First-principles data

We ran HSE06 on CdAlGaSe3Te (space group P1) and found that its theoretical band gap is 2.5 eV. We ran r2SCAN on B3AlAsSb3 (space group R3m) (cell parameters taken from B3AlPSb3) and found that its theoretical band gap is 0.0 eV. We ran PBEsol on Y2AuGe (space group Amm2) (cell parameters taken from Y2PdGe) and found that its theoretical band gap is 0.0 eV. We ran PBEsol on La2SnN (space group R-3m) and found that its theoretical band gap is 0.0 eV. When In2GaBP4 (space group Pmm2) (cell parameters taken from In2GaBAs4) is calculated with HSE06, the theoretical band gap is 1.0 eV. We ran MS0 on Cd5HgZn2S8 (space group P3m1) (cell parameters taken from Cd5HgZn2Se8) and found that its theoretical band gap is 0.9 eV. We ran HISS on Cd2Hg3Te5 (space group R3m) ((0001) in-plane biaxial strain of -3%, no out-of-plane cell relaxation) and found that its theoretical band gap is 0.9 eV. We ran r²SCAN+SOC on Ag3PS2Te2 (space group C2) and found that its theoretical band gap is 1.0 eV.